{"formula": "In₀.₇Ge₀.₃O₁.₆₅ glass", "xc": "r²SCAN+rVV10", "remark": "a learned potential made the glass; this method failed its lab check; its conductivities tend to be low", "diffuson thermal conductivity (Allen-Feldman) at room temperature [W/(m K)]": 0.712, "D_th at room temperature [mm²/s]": 0.290}
{"formula": "P₀.₁₂Se₀.₈₈ glass", "xc": "r²SCAN+rVV10", "remark": "a learned potential made the glass; this method failed its lab check; its conductivities tend to be low", "diffuson thermal conductivity (Allen-Feldman) at room temperature [W/(m K)]": 0.127, "D_th at room temperature [mm²/s]": 0.0989}
{"formula": "In₀.₀₆Ge₀.₂₃Sb₀.₂₂Se₀.₄₉ glass", "xc": "r²SCAN+rVV10", "remark": "a learned potential made the glass; this method failed its lab check; its conductivities tend to be low", "diffuson thermal conductivity (Allen-Feldman) at room temperature [W/(m K)]": 0.173, "D_th at room temperature [mm²/s]": 0.124}
{"formula": "Ga₀.₇₄Al₀.₂₆O₁.₅ glass", "xc": "r²SCAN+rVV10", "remark": "a learned potential made the glass; this method failed its lab check; its conductivities tend to be low", "diffuson thermal conductivity (Allen-Feldman) at room temperature [W/(m K)]": 0.957, "D_th at room temperature [mm²/s]": 0.369}
{"formula": "amorphous La46Hf40Sc14 oxide", "xc": "r²SCAN+rVV10", "remark": "a learned potential made the glass; this method failed its lab check; its conductivities tend to be low", "diffuson thermal conductivity (Allen-Feldman) at room temperature [W/(m K)]": 0.772, "D_th at room temperature [mm²/s]": 0.334}
{"formula": "Si–B–C–H glass (10 at.% Si, 42 at.% B, 41 at.% C and 7 at.% H, density 2.721 g/cm³)", "xc": "r²SCAN+rVV10", "remark": "a learned potential made the glass; the glass is under strong stress; this method failed its lab check; its conductivities tend to be low", "diffuson thermal conductivity (Allen-Feldman) at room temperature [W/(m K)]": 1.65, "D_th at room temperature [mm²/s]": 0.689}
{"formula": "Si₀.₂₁Te₀.₄₉Se₀.₃ glass", "xc": "r²SCAN+rVV10", "remark": "a learned potential made the glass; this method failed its lab check; its conductivities tend to be low", "diffuson thermal conductivity (Allen-Feldman) at room temperature [W/(m K)]": 0.117, "D_th at room temperature [mm²/s]": 0.103}
{"formula": "amorphous Ge43Si24Se33", "xc": "r²SCAN+rVV10", "remark": "a learned potential made the glass; this method failed its lab check; its conductivities tend to be low", "diffuson thermal conductivity (Allen-Feldman) at room temperature [W/(m K)]": 0.252, "D_th at room temperature [mm²/s]": 0.165}
{"formula": "AlSiOxNy glass (Al:Si = 56:44, O:N = 95:5)", "xc": "r²SCAN+rVV10", "remark": "a learned potential made the glass; this method failed its lab check; its conductivities tend to be low", "diffuson thermal conductivity (Allen-Feldman) at room temperature [W/(m K)]": 1.13, "D_th at room temperature [mm²/s]": 0.536}
{"formula": "amorphous Zr72Ta21Lu7 oxide", "xc": "r²SCAN+rVV10", "remark": "a learned potential made the glass; this method failed its lab check; its conductivities tend to be low", "diffuson thermal conductivity (Allen-Feldman) at room temperature [W/(m K)]": 0.916, "D_th at room temperature [mm²/s]": 0.372}
{"formula": "amorphous Zr53La26Ti12Si9 oxide", "xc": "r²SCAN+rVV10", "remark": "a learned potential made the glass; this method failed its lab check; its conductivities tend to be low", "diffuson thermal conductivity (Allen-Feldman) at room temperature [W/(m K)]": 0.862, "D_th at room temperature [mm²/s]": 0.365}
{"formula": "amorphous Ga0.43Sn0.4Zn0.17O1.61", "xc": "r²SCAN+rVV10", "remark": "a learned potential made the glass; this method failed its lab check; its conductivities tend to be low", "diffuson thermal conductivity (Allen-Feldman) at room temperature [W/(m K)]": 0.822, "D_th at room temperature [mm²/s]": 0.321}
{"formula": "amorphous Ge28Se62S10", "xc": "r²SCAN+rVV10", "remark": "a learned potential made the glass; this method failed its lab check; its conductivities tend to be low", "diffuson thermal conductivity (Allen-Feldman) at room temperature [W/(m K)]": 0.138, "D_th at room temperature [mm²/s]": 0.110}
{"formula": "Sb₀.₂₄Te₀.₂₈Se₀.₂₈S₀.₂ glass", "xc": "r²SCAN+rVV10", "remark": "a learned potential made the glass; this method failed its lab check; its conductivities tend to be low", "diffuson thermal conductivity (Allen-Feldman) at room temperature [W/(m K)]": 0.147, "D_th at room temperature [mm²/s]": 0.115}
{"formula": "amorphous Ge7Se55Te38", "xc": "r²SCAN+rVV10", "remark": "a learned potential made the glass; this method failed its lab check; its conductivities tend to be low", "diffuson thermal conductivity (Allen-Feldman) at room temperature [W/(m K)]": 0.132, "D_th at room temperature [mm²/s]": 0.108}
{"formula": "amorphous Ge38In9Se53", "xc": "r²SCAN+rVV10", "remark": "a learned potential made the glass; this method failed its lab check; its conductivities tend to be low", "diffuson thermal conductivity (Allen-Feldman) at room temperature [W/(m K)]": 0.205, "D_th at room temperature [mm²/s]": 0.138}
{"formula": "As₀.₀₉Sb₀.₁₉Te₀.₆₅Se₀.₀₇ glass", "xc": "r²SCAN+rVV10", "remark": "a learned potential made the glass; this method failed its lab check; its conductivities tend to be low", "diffuson thermal conductivity (Allen-Feldman) at room temperature [W/(m K)]": 0.148, "D_th at room temperature [mm²/s]": 0.127}
{"formula": "B₀.₄₅Si₀.₃₂N₀.₂₃ glass (density 2.459 g/cm³)", "xc": "r²SCAN+rVV10", "remark": "a learned potential made the glass; the alloy has partly unmixed; this method failed its lab check; its conductivities tend to be low", "diffuson thermal conductivity (Allen-Feldman) at room temperature [W/(m K)]": 0.978, "D_th at room temperature [mm²/s]": 0.473}
{"formula": "Ta₀.₆₃Ti₀.₃₇O₂.₃₁₅ glass", "xc": "r²SCAN+rVV10", "remark": "a learned potential made the glass; this method failed its lab check; its conductivities tend to be low", "diffuson thermal conductivity (Allen-Feldman) at room temperature [W/(m K)]": 0.748, "D_th at room temperature [mm²/s]": 0.323}
{"formula": "Sn₀.₈Ga₀.₂O₁.₉ glass", "xc": "r²SCAN+rVV10", "remark": "a learned potential made the glass; this method failed its lab check; its conductivities tend to be low", "diffuson thermal conductivity (Allen-Feldman) at room temperature [W/(m K)]": 0.850, "D_th at room temperature [mm²/s]": 0.342}
{"formula": "Hf₀.₅₇Ta₀.₂₉Zr₀.₁₄O₂.₁₄₅ glass", "xc": "r²SCAN+rVV10", "remark": "a learned potential made the glass; this method failed its lab check; its conductivities tend to be low", "diffuson thermal conductivity (Allen-Feldman) at room temperature [W/(m K)]": 0.776, "D_th at room temperature [mm²/s]": 0.321}
{"formula": "amorphous Hf67Zr20Si13 oxide", "xc": "r²SCAN+rVV10", "remark": "a learned potential made the glass; this method failed its lab check; its conductivities tend to be low", "diffuson thermal conductivity (Allen-Feldman) at room temperature [W/(m K)]": 0.812, "D_th at room temperature [mm²/s]": 0.330}
{"formula": "SiBaOxNy glass (Si:Ba = 63:37, O:N = 49:51)", "xc": "r²SCAN+rVV10", "remark": "a learned potential made the glass; this method failed its lab check; its conductivities tend to be low", "diffuson thermal conductivity (Allen-Feldman) at room temperature [W/(m K)]": 0.561, "D_th at room temperature [mm²/s]": 0.317}
{"formula": "AlSiOxNy glass (Al:Si = 57:43, O:N = 51:49)", "xc": "r²SCAN+rVV10", "remark": "a learned potential made the glass; this method failed its lab check; its conductivities tend to be low", "diffuson thermal conductivity (Allen-Feldman) at room temperature [W/(m K)]": 1.37, "D_th at room temperature [mm²/s]": 0.610}